missing O atom near the interface of a SiO₂ film on Si(001), 0.1 Å into the Si from interface 1, total charge +1, reaction: Si-H-Si → Si-Si + H on a nearby anion
functional: HISS
remark: one path at one site in one model; more than one step, with one saddle converged; not checked against measurements
barrier for the forward reaction: 1.61 eV

an O vacancy near the interface of orthorhombic HfO2(100) on amorphous SiO2, 5.0 Å into the amorphous SiO2 from interface 1, total charge 0, reaction: Si-Si + H2 → Si-H + H-Si
functional: r2SCAN+rVV10
remark: one path at one site in one model; may include a change elsewhere in the stack; not checked against measurements
barrier for the forward reaction: 2.00 eV
backward barrier: 2.84 eV
ΔE_rxn: -0.84 eV

near-interface Ga dangling bond backed by three N, SiO₂ on the polar faces of Al₀.₂₅Ga₀.₇₅N, 0.6 Å into the Al0.25Ga0.75N from interface 1, the metal face, (0001), of Al0.25Ga0.75N against SiO2, total charge 0, reaction: among the atoms of Ga-H + NH3, a step that breaks Ga-H, Ga-O and N-H and forms Al-N, Al-H, Ga-O and H-H
functional: HSE06 hybrid DFT
remark: one path at one site in one model; a more direct path may be much lower; the H2 is bound to the site; not checked against measurements
barrier for the forward reaction: 1.99 eV
backward barrier: 0.79 eV

N• centre with two Si back-bonds near the interface of nitrided SiO₂ on Si₀.₇₅Ge₀.₂₅(110) with its in-plane lattice matched to Si, 0.3 Å into the amorphous SiO2 from interface 2, total charge 0, reaction: N-H → bare N + H on a nearby anion
functional: r2SCAN meta-GGA
remark: one path at one site in one model; not checked against measurements
barrier for the forward reaction: 2.31 eV
backward barrier: 0.04 eV
ΔE_rxn: 2.27 eV